Calculations on a freestanding (001)-oriented ZrO2 thin film 6 cation layers thick, cut from the ferroelectric orthorhombic Pca2_1 phase (polar axis [001], (1×2) slab, 2 OH⁻/H⁺ adsorbed on the positive/negative faces and 1 Zr-site Sn per 53 Å² cell, dopants in the first cation layer of the negatively polarized face) with r2SCAN+rVV10 (remark: not checked against measurements) yield a mean CN_eff(Sn) of 5.9, an average bond length around tin of 2.079 angstrom, an average atoms-in-molecules (AIM) charge on tin of 2.52 e and a mean bond-vector change far from the dopant atoms of 0.00 angstrom.